DFT results

| Formula | Symmetry | Case | Functional | Result |
|---|---|---|---|---|
| Cu2GaAlS4 | I-42m, no. 121 | - | DFT-r2SCAN | powder d_eff 0.86 pm/V; maximum SHG coefficient d for parallel pump and harmonic polarizations 1.18 pm/V; nonlinear optical Miller delta δM 0.005 pm/V |
| Ca3Ga2Si3O12 | Ia-3d, no. 230 | absolute temperature 300 K | DFT-r2SCAN | four-phonon scattering as a percentage of all scattering of heat-carrying phonons 3 |